Formula; Symmetry; Theory; Density of states at the Fermi energy [per eV per atom]
intermetallic Mg3ZnGa12; #123; r²SCAN; 0.31
Au12Zn6Ge; R-3; r²SCAN; 0.26
niobium zinc nitride Nb3Zn2N; #213; r²SCAN; 0.20
intermetallic Sc4RhPd2In; #166; r²SCAN; 0.42